DFT results

P63/mmc AuSn (10-10) deposited on P-3m1 Ti2O (01-11) by r²SCAN+rVV10 => work of separation 2.09 J/m², shortest distance across 2.71 Å, contact potential 0.767 eV
Pnma CaTiO3 (100) deposited on I-42d CuGaSe2 (110), lattice match 2 by r²SCAN+rVV10 => work of separation 1.09 J/m², shortest distance across 1.90 Å
I-43d Bi4Ge3O12 (110) deposited on Fm-3m Rb2S (110) by r²SCAN+rVV10 => work of separation 1.09 J/m², shortest distance across 2.21 Å, interface dipole 1.75 eV
P-43m Cu3NbSe4 (110) deposited on I-42d CuInSe2 (110) by r²SCAN+rVV10 => work of separation 0.643 J/m², shortest distance across 2.32 Å, interface dipole -0.152 eV
Ia-3 Pr2O3 (100) deposited on Fm-3m NaF (100) by r²SCAN+rVV10 => work of separation 1.13 J/m², shortest distance across 2.13 Å, interface dipole -1.38 eV
Im-3m Li (110) deposited on I4/mmm HfH2 (101) by r²SCAN+rVV10 => work of separation 1.44 J/m², shortest distance across 1.86 Å, contact potential -0.502 eV
Cmcm TaB (001) deposited on Fm-3m Cu (111) by r²SCAN+rVV10 => work of separation 3.79 J/m², shortest distance across 2.15 Å, contact potential -1.17 eV
I4/mmm In(001) on P6/mmm YbSi2(11-20), fit 3 by r²SCAN+rVV10 => work of separation 1.02 J/m², shortest distance across 2.73 Å